Computed values

r2SCAN+D3(BJ) gives a 2D sheet of HfSSe (#11) (layer count 2) an average nearest-neighbor distance ⟨dNN⟩ of 2.573 Å, a separation of the outermost nuclei along the surface normal of 9.294 Å and an average interlayer spacing of 6.129 Å.
DFT (PBE) predicts that the (110) surface of HgTe (F-43m) (7.1 Å film) has an average nearest-neighbor distance ⟨dNN⟩ of 2.828 Å, a vertical distance between the film's topmost and bottommost nuclei of 5.059 Å and a smallest interatomic separation of 2.816 Å.
DFT (PBEsol) predicts that a CdSbS2Br(0 1 0) slab (#12) (t_film = 5.9 Å) has an average nearest-neighbor distance ⟨dNN⟩ of 2.549 Å, a vertical distance between the film's topmost and bottommost nuclei of 4.056 Å and a smallest interatomic separation of 2.353 Å.
DFT (PBEsol) gives the (0 1 0) face of TiSi (titanium monosilicide) (#65) (t_film = 8.3 Å) an average nearest-neighbor distance ⟨dNN⟩ of 2.617 Å, a vertical distance between the film's topmost and bottommost nuclei of 6.160 Å and a smallest interatomic separation of 2.616 Å.
DFT (PBE) gives the (11-20) face of PtAs2 (platinum diarsenide) (#164) (t_film = 7.2 Å) an average nearest-neighbor distance ⟨dNN⟩ of 2.469 Å, a vertical distance between the film's topmost and bottommost nuclei of 5.442 Å and a smallest interatomic separation of 2.449 Å.
DFT (PBE) predicts that the (001) surface of SnSTe (F-43m) (5.6 Å film) has an average nearest-neighbor distance ⟨dNN⟩ of 2.684 Å, a vertical distance between the film's topmost and bottommost nuclei of 2.881 Å and a smallest interatomic separation of 2.534 Å.
DFT (PBE) gives a PdNiAlBi(1 0 0) slab (#31) (t_film = 6.3 Å) an average nearest-neighbor distance ⟨dNN⟩ of 2.515 Å, a vertical distance between the film's topmost and bottommost nuclei of 4.885 Å and a smallest interatomic separation of 2.408 Å.
DFT (PBEsol) predicts that a perovskite gadolinium scandium oxide(0 0 1) slab (t_film = 10.9 Å) has an average nearest-neighbor distance ⟨dNN⟩ of 2.092 Å, a vertical distance between the film's topmost and bottommost nuclei of 9.736 Å and a smallest interatomic separation of 1.987 Å.
rev-vdW-DF2 predicts that a 2D sheet of alpha-stannous sulfide (#62) (layer count 2) has an average nearest-neighbor distance ⟨dNN⟩ of 2.614 Å, a separation of the outermost nuclei along the surface normal of 8.553 Å and an average interlayer spacing of 5.649 Å.
DFT (PBE) gives an ordered Hf0.5Ti0.5GeSi(1 1 0) slab (#22) (t_film = 4.4 Å) an average nearest-neighbor distance ⟨dNN⟩ of 2.481 Å, a vertical distance between the film's topmost and bottommost nuclei of 2.997 Å and a smallest interatomic separation of 2.443 Å.
rVV10 gives a 2D sheet of GeBiInTe4 (#160) (1-layer slab) an average nearest-neighbor distance ⟨dNN⟩ of 3.024 Å, a separation of the outermost nuclei along the surface normal of 10.90 Å and a lattice parameter a of 4.362 Å.
DFT (r2SCAN) predicts that the (001) surface of rock-salt ZrN (Fm-3m) (15.9 Å film) has an average nearest-neighbor distance ⟨dNN⟩ of 2.259 Å, a vertical distance between the film's topmost and bottommost nuclei of 13.88 Å and a smallest interatomic separation of 2.176 Å.
DFT (r2SCAN) gives a Mg3SSe2(11-20) slab (#156) (t_film = 8.3 Å) an average nearest-neighbor distance ⟨dNN⟩ of 2.450 Å, a vertical distance between the film's topmost and bottommost nuclei of 6.631 Å and a smallest interatomic separation of 2.355 Å.
DFT (PBEsol) gives an ordered Ga0.8Al0.2As0.8Sb0.2(0 1 0) slab (#8) (t_film = 4.1 Å) an average nearest-neighbor distance ⟨dNN⟩ of 2.420 Å, a vertical distance between the film's topmost and bottommost nuclei of 3.167 Å and a smallest interatomic separation of 2.393 Å.
DFT (r2SCAN) predicts that a Co2NiSi6(1 0 0) slab (#139) (t_film = 7.5 Å) has an average nearest-neighbor distance ⟨dNN⟩ of 2.293 Å, a vertical distance between the film's topmost and bottommost nuclei of 5.955 Å and a smallest interatomic separation of 2.247 Å.
DFT (PBEsol) predicts that a (110)-oriented slab of CoNiAl2 (roughly 8 Å in thickness, outermost Al sites occupied by Si) has an average nearest-neighbor distance ⟨dNN⟩ of 2.391 Å, a separation of the outermost nuclei along the surface normal of 5.896 Å and a nearest-neighbor distance between a substituted site and the rest of the film of 2.369 Å.
DFT (PBE) predicts that the (0 0 1) face of PdTe2 (palladium ditelluride) (#205) (t_film = 6.6 Å) has an average nearest-neighbor distance ⟨dNN⟩ of 2.718 Å, a vertical distance between the film's topmost and bottommost nuclei of 5.173 Å and a smallest interatomic separation of 2.716 Å.
rev-vdW-DF2 gives a 2D sheet of α-germanium(II) sulfide (1-layer slab) an average nearest-neighbor distance ⟨dNN⟩ of 2.415 Å, a separation of the outermost nuclei along the surface normal of 2.592 Å, a lattice parameter a of 3.672 Å and a cell length b of 4.328 Å.
DFT (PBE) gives the (1 1 0) face of CrSi2 (chromium disilicide) (#139) (t_film = 6.5 Å) (remark: doubtful) an average nearest-neighbor distance ⟨dNN⟩ of 2.434 Å, a vertical distance between the film's topmost and bottommost nuclei of 4.413 Å and a smallest interatomic separation of 2.408 Å.
r2SCAN+D3(BJ) predicts that a 2D sheet of 1T-tantalum disulphide (layer count 2) has an average nearest-neighbor distance ⟨dNN⟩ of 2.466 Å, a separation of the outermost nuclei along the surface normal of 8.972 Å and an average interlayer spacing of 5.934 Å.
DFT (PBEsol) gives an IrCo2Ag(1 1 0) slab (#47) (t_film = 8.5 Å) an average nearest-neighbor distance ⟨dNN⟩ of 2.494 Å, a vertical distance between the film's topmost and bottommost nuclei of 6.848 Å and a smallest interatomic separation of 2.369 Å.
DFT (PBEsol) predicts that a 1H-CaAlSi(11-20) slab (#187) (t_film = 6.3 Å) has an average nearest-neighbor distance ⟨dNN⟩ of 2.658 Å, a vertical distance between the film's topmost and bottommost nuclei of 4.356 Å and a smallest interatomic separation of 2.416 Å.
DFT (PBE) gives the (11-20) surface of AlBAs2 (R3m) (3.7 Å film) an average nearest-neighbor distance ⟨dNN⟩ of 2.110 Å, a vertical distance between the film's topmost and bottommost nuclei of 2.687 Å and a smallest interatomic separation of 1.988 Å.
DFT (PBE) predicts that a Hg2ZnSSe2(0 1 0) slab (#8) (t_film = 4.2 Å) has an average nearest-neighbor distance ⟨dNN⟩ of 2.414 Å, a vertical distance between the film's topmost and bottommost nuclei of 2.629 Å and a smallest interatomic separation of 2.297 Å.